{"formula": "rhombohedral barium molybdenum oxide (Ba3Mo2O9)", "sg": "R-3c", "case": "Ti substituting for Mo", "xc": "r2SCAN, against HSE06's band edges", "acceptor ionization energy ΔEA from the valence band edge [eV]": 1.76, "ionization energy of the deepest defect level, measured from the nearer band edge [eV]": 1.76}
{"formula": "rock-salt zirconium monosulfide", "xc": "r²SCAN", "modulus of elasticity in shear [GPa]": 58, "Young's modulus of elasticity [GPa]": 154}
{"formula": "tetragonal Ta-Rh compound TaRh", "sg": "P4/mmm", "case": "(101)-oriented surface", "xc": "r²SCAN", "energy of oxygen adsorption with the regularized-restored SCAN (r²SCAN) functional [eV]": -2.437}
{"formula": "monoclinic Ni10SnGeO8(BO3)4", "sg": "P2_1/m", "case": "neutral O vacancy", "xc": "r2SCAN+U", "vacancy-induced change in total magnetic moment [μB]": 0.00}
{"formula": "4H-silicon carbide", "case": "(10-12)-oriented surface", "xc": "r²SCAN", "remark": "may be polar", "surface energy [J/m2]": 3.65, "observed": "SiC (hexagonal, P63mc): mean surface energy 3 J/m²"}
{"formula": "Li2Ni4Si4O13", "sg": "P-1", "xc": "r2SCAN+U", "modulus of elasticity in shear [GPa]": 61, "Young's modulus of elasticity [GPa]": 158}
{"formula": "tetragonal silver aluminum tin telluride (Ag8Al7SnTe16)", "sg": "I-4", "xc": "HSEsol", "magnetic moment per atom [Bohr magnetons per atom]": 0.00}
{"formula": "ScFe4Si2", "sg": "Pnnm", "case": "(010) surface", "xc": "r²SCAN", "surface energy [J/m2]": 2.18}
{"formula": "monoclinic manganese oxide (Mn5O8)", "sg": "C2/m", "xc": "r2SCAN+U+rVV10", "elongation ratio of the Wulff shape": 1.03, "flatness of the Wulff construction": 1.26, "area fraction of the dominant facet family in the Wulff shape [%]": 27, "weighted surface energy of the Wulff shape [J/m2]": 1.25, "formation energy of a 5 nm nanoparticle [eV/atom]": -1.872, "sphericity of the Wulff shape": 0.93}
{"formula": "rhombohedral calcium lanthanum phosphide (Ca3LaP3)", "sg": "R3c", "xc": "r2SCANh", "calculated E_gap [eV]": 1.47}
{"formula": "triclinic Ge15TcTe8Se8", "sg": "P1", "xc": "r²SCAN", "formation energy per atom [eV/atom]": -0.04}
{"formula": "triclinic RbCdGeAs2", "sg": "P-1", "xc": "r²SCAN", "hydrogenic donor binding energy [meV]": 49.5, "donor Bohr radius [Å]": 11.3, "total (electronic + ionic) dielectric constant ε0 for screening of a point charge": 12.8}
{"formula": "antiperovskite Pr3InN", "sg": "Pm-3m", "xc": "r²SCAN", "formation energy per atom [eV/atom]": -0.99}
{"formula": "trigonal In2SeS", "sg": "P3m1", "xc": "an optimally tuned hybrid with spin-orbit coupling", "calculated E_gap [eV]": 1.31}
{"formula": "tetragonal Bi3O2Se3", "sg": "I4/mmm", "case": "Co interstitial defect", "xc": "r2SCAN+rVV10, against HSE06's band edges", "ionization energy of the deepest defect level, measured from the nearer band edge [eV]": 0.04}
{"formula": "orthorhombic radium rhodium boride (Ra5Rh14B10)", "sg": "Fmmm", "xc": "r²SCAN", "bulk modulus B0 [GPa]": 164}